| crystal | space group | case | functional | CQ(¹⁴N) [MHz] | atomic spin population (Voronoi partitioning) [electrons] |
|---|---|---|---|---|---|
| β-silicon nitride | P63/m, no. 176 | vacancy-carbon pair (V_N–C_Si), charge -2, spin 1/2, on the N site with 3 Si at a mean 1.74 Å, about C1 symmetry, nucleus: N with 1 C at 1.45 Å and 2 Si at 1.72 to 1.75 Å, 1.45 Å from the atom with the most spin | r2SCAN on HSE06 geometries | -3.45 | 0.033 |
| AlN (aluminum nitride) | - | vacancy-carbon pair (V_N–C_N), charge +3, spin 1/2, about Cs symmetry, nucleus: N with 4 Al at 1.81 to 1.92 Å, 3.05 Å from the atom with the most spin, mean of 2 alike | r2SCAN on HSE06 geometries | -0.39 | 0.013 |